Calculated properties

compound, case, functional, remark, result
single F-for-O substitution in an amorphous oxide with cation composition In:Ga:Zn = 3:1:2, site average, DFT-r2SCAN, a learned potential made the glass; not checked against measurements; the sites that gave a value needn't be typical, "energy of reaction of ½F2 with the oxygen vacancy of charge 0 to give a filled site of charge +1 (Fermi level at the bottom of the conduction band, negative if energetically favourable) -4.79 eV; energy of reaction of ½F2 with the oxygen vacancy of charge +2 to give a filled site of charge +1 (Fermi level at the bottom of the conduction band, negative if energetically favourable) -4.35 eV"
Cl on O's site in amorphous In-Ga oxide (In:Ga = 1:2), "at an O site originally bonded to Ga at 1.84 Å, Ga at 1.88 Å, In at 2.17 Å", HSE06 (relaxed in HSE06), a learned potential made the glass; not checked against measurements; one site in one model, "energy of reaction of ½Cl2 with the oxygen vacancy of charge 0 to give a filled site of charge +1 (Fermi level at the bottom of the conduction band, negative if energetically favourable) -1.91 eV; energy of reaction of ½Cl2 with the oxygen vacancy of charge +2 to give a filled site of charge +1 (Fermi level at the bottom of the conduction band, negative if energetically favourable) -0.59 eV"
single N-for-O substitution in an amorphous oxide with cation composition In:Ga:Zn = 4:1:1, "O site originally coordinated by Ga (2.07 Å) and three In (2.18, 2.19 and 2.20 Å)", DFT-r2SCAN, "a learned potential made the glass; not checked against measurements, and a related check on crystals missed; one site in one model", "energy of reaction of ½N2 with the oxygen vacancy of charge +2 to give a filled site of charge -1 (Fermi level at the bottom of the conduction band, negative if energetically favourable) 2.28 eV"
one N atom replacing one O atom in a-InGaZnO4 cooled at a rate of 3 K ps⁻¹, "O site originally coordinated by Ga (1.85 Å) and three Zn (2.03, 2.07 and 2.09 Å)", HISS, "a learned potential made the glass; not checked against measurements, and a related check on crystals missed; one site in one model", "energy of reaction of ½N2 with the oxygen vacancy of charge 0 to give a filled site of charge -1 (Fermi level at the bottom of the conduction band, negative if energetically favourable) -1.16 eV; energy of reaction of ½N2 with the oxygen vacancy of charge +2 to give a filled site of charge -1 (Fermi level at the bottom of the conduction band, negative if energetically favourable) -1.44 eV"
"F-doped amorphous In-Zn-O (one F_O, In:Zn = 1:3)", "site: O, original bond lengths: O–Zn 1.99 and 2.02 Å, O–In 2.13 and 2.30 Å", DFT-r2SCAN, a learned potential made the glass; not checked against measurements; one site in one model, "energy of reaction of ½F2 with the oxygen vacancy of charge 0 to give a filled site of charge +1 (Fermi level at the bottom of the conduction band, negative if energetically favourable) -4.49 eV; energy of reaction of ½F2 with the oxygen vacancy of charge +2 to give a filled site of charge +1 (Fermi level at the bottom of the conduction band, negative if energetically favourable) -3.82 eV"
"F-doped amorphous In-Ga-O (one F_O, In:Ga = 1:5)", site average, HSE06 (relaxed in HSE06), a learned potential made the glass; not checked against measurements, "energy of reaction of ½F2 with the oxygen vacancy of charge 0 to give a filled site of charge +1 (Fermi level at the bottom of the conduction band, negative if energetically favourable) -4.03 eV; energy of reaction of ½F2 with the oxygen vacancy of charge +2 to give a filled site of charge +1 (Fermi level at the bottom of the conduction band, negative if energetically favourable) -5.02 eV"
F on O's site in amorphous In2O3, "at an O site originally bonded to In at 2.12 Å, In at 2.12 Å, In at 2.18 Å, In at 2.25 Å", HISS, a learned potential made the glass; not checked against measurements; one site in one model, "energy of reaction of ½F2 with the oxygen vacancy of charge 0 to give a filled site of charge +1 (Fermi level at the bottom of the conduction band, negative if energetically favourable) -5.20 eV; energy of reaction of ½F2 with the oxygen vacancy of charge +2 to give a filled site of charge +1 (Fermi level at the bottom of the conduction band, negative if energetically favourable) -5.01 eV"
N on O's site in amorphous In-Ga-Zn oxide (In:Ga:Zn = 3:1:1), "at an O site originally bonded to Ga at 1.85 Å, Ga at 1.95 Å, In at 2.16 Å", DFT-r2SCAN, "a learned potential made the glass; not checked against measurements, and a related check on crystals missed; one site in one model; in a larger cell the conduction band may take its electrons", "energy of reaction of ½N2 with the oxygen vacancy of charge 0 to give a filled site of charge -1 (Fermi level at the bottom of the conduction band, negative if energetically favourable) 0.92 eV; energy of reaction of ½N2 with the oxygen vacancy of charge +2 to give a filled site of charge -1 (Fermi level at the bottom of the conduction band, negative if energetically favourable) 3.55 eV"
"Cl-doped amorphous In-Ga-O (one Cl_O, In:Ga = 1:1)", "original O-site coordination: 1 Ga + 2 In at 1.83, 2.11 and 2.16 Å, respectively", HISS, a learned potential made the glass; not checked against measurements; one site in one model, "energy of reaction of ½Cl2 with the oxygen vacancy of charge 0 to give a filled site of charge +1 (Fermi level at the bottom of the conduction band, negative if energetically favourable) -1.95 eV; energy of reaction of ½Cl2 with the oxygen vacancy of charge +2 to give a filled site of charge +1 (Fermi level at the bottom of the conduction band, negative if energetically favourable) -3.51 eV"
N on O's site in amorphous In-Ga-Zn oxide (In:Ga:Zn = 2:1:1), mean over sites, DFT-r2SCAN, "a learned potential made the glass; not checked against measurements, and a related check on crystals missed", "energy of reaction of ½N2 with the oxygen vacancy of charge 0 to give a filled site of charge -1 (Fermi level at the bottom of the conduction band, negative if energetically favourable) 0.50 eV; energy of reaction of ½N2 with the oxygen vacancy of charge +2 to give a filled site of charge -1 (Fermi level at the bottom of the conduction band, negative if energetically favourable) 0.82 eV"
"Cl-doped amorphous In-Ga-O (one Cl_O, In:Ga = 2:1)", "site: O, original bond lengths: O–Ga 1.87 and 1.89 Å, O–In 2.41 and 2.47 Å", DFT-HSE06, a learned potential made the glass; not checked against measurements; one site in one model, "energy of reaction of ½Cl2 with the oxygen vacancy of charge 0 to give a filled site of charge +1 (Fermi level at the bottom of the conduction band, negative if energetically favourable) -1.81 eV; energy of reaction of ½Cl2 with the oxygen vacancy of charge +2 to give a filled site of charge +1 (Fermi level at the bottom of the conduction band, negative if energetically favourable) -1.21 eV"
"N-doped amorphous Ga-Zn-O (one N_O, Ga:Zn = 2:1)", "original local environment of the O site: 2 Ga at 1.94 and 2.13 Å, 2 Zn at 1.97 and 1.98 Å", DD-PBE0, "a learned potential made the glass; not checked against measurements, and a related check on crystals missed; one site in one model", "energy of reaction of ½N2 with the oxygen vacancy of charge 0 to give a filled site of charge -1 (Fermi level at the bottom of the conduction band, negative if energetically favourable) -1.89 eV; energy of reaction of ½N2 with the oxygen vacancy of charge +2 to give a filled site of charge -1 (Fermi level at the bottom of the conduction band, negative if energetically favourable) -3.71 eV"